DFT results

(2×1)-reconstructed Si(100) with each dimer capped by one OH and one H (OH groups all on the same side of the row), reaction Si-H* + Hf(NEtMe)4 → Si-Hf(NEtMe)3* + HNEtMe (Hf(NEtMe)4 = tetrakis(ethylmethylamido)hafnium), 1.18 nm² cell, gas at 10 Pa by transition-state theory on HSE06-D3(BJ)//r2SCAN+rVV10 (remark: r2SCAN+rVV10 missed its lab check on sticking probabilities; crowded by its periodic images; with estimated vibrations) => log10 of the rate constant from the adsorbed state in s⁻¹ at 250 °C 4.0
methylated amorphous SiO$_{2}$ with 2.8 Si-CH$_{3}$/nm² and 1.4 OH/nm² (model of SiOCH), reaction O-H* + Ir(acac)3 → O-Ir(acac)2* + Hacac (Ir(acac)3 = tris(acetylacetonato)iridium) at a full inhibitor layer of (dimethylamino)trimethylsilane (bound by SiMe3(NMe2) + H* → SiC3H9* + C2H7N; 0.7 per nm²), 1.45 nm² cell, gas at 10 Pa by transition-state theory on r2SCAN+rVV10 (remark: not checked against measurements; one patch of a glass that a learned potential made; the slab may have a lower form; with estimated vibrations) => log10 of the pre-exponential of the product desorption step in s⁻¹ at 250 °C 19.3, log10 of the first-order rate constant for desorption of the gaseous product in s⁻¹ at 250 °C 3.8, base-10 logarithm of the reactive sticking coefficient, 250 °C -24.9
bare Mo(110), MoF6 adsorbed on a full inhibitor layer of ethanol (bound by EtOH → C2H5O* + ½ H2; 5.9 per nm²), 1.54 nm² cell by transition-state theory on optB88-vdW//r2SCAN+rVV10 (remark: not checked against measurements; the adsorbed precursor is ionized, so this holds only at about one per cell; with estimated vibrations) => E$_{a}$(molecular desorption, 400 °C) in the Arrhenius rate law 2.10 eV, log10(k$_{des}$/s⁻¹) for molecular desorption at 250 °C -4.9, log10(k$_{des}$/s⁻¹) for molecular desorption at 400 °C -0.4, log10(k$_{des}$/s⁻¹) for molecular desorption at 550 °C 2.4
clean Ru(0001), reaction C3H7O* + H2 → iPrOH + H* at a full inhibitor layer of isopropanol (bound by iPrOH → C3H7O* + ½ H2; 3.8 per nm²), 1.57 nm² cell, gas at 10 Pa by transition-state theory on optB88-vdW//r2SCAN+rVV10 (remark: r2SCAN+rVV10 missed its lab check on layers' densities and losses; a lower path may exist) => log10 of the rate constant of the reverse reaction in s⁻¹ at 250 °C 8.1, base-10 logarithm of the reactive sticking coefficient, 250 °C -5.9
clean Cu(111), bis(cyclopentadienyl)dimethylhafnium adsorbed on a full inhibitor layer of pyridine (bound by pyridine → C5H4N* + ½ H2; 4.7 per nm²), 1.48 nm² cell by transition-state theory on optB88-vdW//r2SCAN+rVV10 (remark: not checked against measurements; with estimated vibrations) => E$_{a}$(molecular desorption, 250 °C) in the Arrhenius rate law 0.66 eV, log10(k$_{des}$/s⁻¹) for molecular desorption at 150 °C 9.9, log10(k$_{des}$/s⁻¹) for molecular desorption at 250 °C 11.5, log10(k$_{des}$/s⁻¹) for molecular desorption at 350 °C 12.5
a-HfO$_{2}$ with a surface OH coverage of 6.7 per nm², reaction O-H* + Hf(NMe2)4 → O-Hf(NMe2)3* + HNMe2 (Hf(NMe2)4 = tetrakis(dimethylamido)hafnium) at a full inhibitor layer of benzoic acid (bound by PhCOOH + OH* → C7H5O2* + H2O; 5.0 per nm²), less one molecule per cell,, 1.19 nm² cell, gas at 10 Pa by transition-state theory on optB88-vdW//r2SCAN+rVV10 (remark: not checked against measurements; a higher saddle may lie on the way; a surface atom is drawn up, over an unknown barrier; an unconfirmed saddle; includes a rearrangement of the surface; one patch of a glass that a learned potential made; other bonds change too; the inhibitors move aside, over an unknown barrier; with estimated vibrations) => log10 of the net turnover frequency in s⁻¹ at 150 °C, neglecting competing reactions -26.6, log10 of the net turnover frequency in s⁻¹ at 250 °C, neglecting competing reactions -22.5, log10 of the net turnover frequency in s⁻¹ at 350 °C, neglecting competing reactions -19.7
bare TiN(100), reaction MoCl5 → MoCl4* + Cl* at a full inhibitor layer of pentanenitrile (bound by BuCN → C5H8N* + ½ H2; 2.8 per nm²), less one molecule per cell,, 1.78 nm² cell by rev-vdW-DF2//r2SCAN+rVV10 (remark: not checked against measurements; its electronic state is in doubt) => final-state energy with products adsorbed, relative to reactants at infinite separation -4.97 eV
hydroxylated monoclinic ZrO2(-111), with 4.5 bridging OH per nm², carrying the product of Ru(chd)(CO)3 → Ru(chd)(CO)2* + CO, reaction Ru(chd)(CO)2* + H2 → Ru(chd)(CO)2(H2) (which leaves the surface), 1.33 nm² cell, gas at 10 Pa by transition-state theory on HSE06-D3(BJ)//r2SCAN+rVV10 (remark: not checked against measurements) => Arrhenius activation energy of the reaction from the adsorbed state at 250 °C 0.81 eV, log10 of the rate constant from the adsorbed state in s⁻¹ at 250 °C 4.6, log10 of the rate constant of the reverse reaction in s⁻¹ at 250 °C 9.0, Arrhenius activation energy of the gaseous product's desorption step, 250 °C 0.69 eV, log10 of the first-order rate constant for desorption of the gaseous product in s⁻¹ at 250 °C 11.0, base-10 logarithm of the reactive sticking coefficient, 250 °C -8.1
amorphous Al$_{2}$O$_{3}$ surface with 7.2 F atoms per nm², reaction Ru(dmbd)(CO)3 → Ru(dmbd)(CO)2* + CO (Ru(dmbd)(CO)3 = tricarbonyl(2,3-dimethylbutadiene)ruthenium), 1.11 nm² cell by ωB97M-V//r2SCAN+rVV10 (remark: not checked against measurements; one patch of a glass that a learned potential made; the slab has a lower form) => final-state energy with products adsorbed, relative to reactants at infinite separation 0.00 eV, reaction energy to the fully separated products, referenced to the separated reactants 0.19 eV, desorption energy E$_{des}$ of the gas-phase product 0.19 eV
pristine Ta(110) compared to a-SiO$_{2}$ with a surface OH density of 4.1 per nm², initial uptake of RuO4 with no inhibitor, precursor at 10 Pa by transition-state theory on r2SCAN+rVV10 (no better than guessing on published processes) (remark: this method missed its lab check on sticking probabilities; first steps on ideal surfaces, not a film's selectivity; one patch of a glass that a learned potential made; the limits are for a further step that takes 1 s or no time; the slab has a lower form; this approach missed its lab check on selectivity; uptake on Ta(110) may be too high) => lower bound on log10 of the ratio of uptake rates, Ta(110) to SiO$_{2}$, at 150 °C 11.3, lower bound on log10 of the ratio of uptake rates, Ta(110) to SiO$_{2}$, at 250 °C 10.0, lower bound on log10 of the ratio of uptake rates, Ta(110) to SiO$_{2}$, at 350 °C 9.1, upper limit of log10 of the uptake rate on Ta(110) over that on SiO$_{2}$ at 150 °C 23.4, upper limit of log10 of the uptake rate on Ta(110) over that on SiO$_{2}$ at 250 °C 22.0, upper limit of log10 of the uptake rate on Ta(110) over that on SiO$_{2}$ at 350 °C 21.1
disordered RuO2 layer on Ru(0001), with 3.8 OH per nm² (a model of ruthenium's native oxide), tricarbonyl(trimethylenemethane)ruthenium adsorbed on a full inhibitor layer of butylphosphonic acid (bound by BuPO3H2 + OH* → PC4H10O3* + H2O; 3.8 per nm²), less one molecule per cell,, 1.57 nm² cell, gas at 10 Pa by transition-state theory on optB88-vdW//r2SCAN+rVV10 (remark: not checked against measurements; its electronic state is in doubt; one patch of a glass that a learned potential made; the reference layer relaxed to a lower form; with estimated vibrations) => log10(equilibrium coverage) of the molecularly adsorbed species at 250 °C, as a fraction of sites and with reactions neglected -7.0
Si0.5Ge0.5(100), with OH on each dimer's Si and H on its Ge, on alternate sides of the row, HfCl4 adsorbed on a full inhibitor layer of (dimethylamino)trimethylsilane (bound by SiMe3(NMe2) + H* → SiC3H9* + C2H7N; 3.3 per nm²), 1.22 nm² cell by optB88-vdW//r2SCAN+rVV10 (remark: not checked against measurements; one random arrangement of the alloy) => molecular adsorption energy, E(surface + molecule) − E(surface) − E(molecule) -0.47 eV
wurtzite CoO(0001) with 5.7 bridging OH per nm² (a model of cobalt's native oxide), tetrakis(dimethylamido)hafnium adsorbed on a full inhibitor layer of bis(dimethylamino)dimethylsilane (bound by SiMe2(NMe2)2 + H* → SiC4H12N* + C2H7N; 2.8 per nm²), less one molecule per cell,, 1.40 nm² cell by r2SCAN+rVV10 => closest H···H contact between the adsorbed molecule and the surface 2.01 Å, Hf height of the precursor above the pristine layer's top heavy atom 2.0 Å, net Bader charge of the adsorbed molecule 0.00 e
amorphous MoO$_{3}$ with 4.1 OH/nm² (model of the native oxide on Mo), H2 adsorbed on a full inhibitor layer of 3-hexyne (bound by hexyne + H* → C6H11*; 2.7 per nm²), 1.46 nm² cell by r2SCAN+rVV10 (remark: one patch of a glass that a learned potential made) => minimum interatomic distance between H of the adsorbed molecule and Mo of the substrate surface 3.19 Å, net Bader charge of the adsorbed molecule 0.00 e
a-Si$_{2}$N$_{2}$O (NH$_{2}$: 1.7 nm⁻², OH: 3.4 nm⁻², NH: 3.4 nm⁻²), reaction O-H* + Ru(PhEt)(Et-chd) → O-Ru(PhEt)(Et-chd·H)* (Ru(PhEt)(Et-chd) = (1-ethyl-1,4-cyclohexadiene)(ethylbenzene)ruthenium), 1.18 nm² cell by HSE06-D3(BJ)//r2SCAN+rVV10 (remark: r2SCAN+rVV10 missed its lab check on barriers; a lower path may exist; its edge-sharing tetrahedra may be unusually reactive; one patch of a glass that a learned potential made; the slab has a lower form) => activation energy E$_{a}$ referenced to the adsorbed state 1.75 eV, ΔE$_{TS}$ (vs. separated reactants) 0.66 eV
bare W(110), (cyclopentadienyl)tris(dimethylamido)zirconium adsorbed on a full inhibitor layer of aniline (bound by aniline → C6H6N* + ½ H2; 2.7 per nm²), 1.48 nm² cell by rev-vdW-DF2//r2SCAN+rVV10 (remark: not checked against measurements) => molecular adsorption energy, E(surface + molecule) − E(surface) − E(molecule) -0.89 eV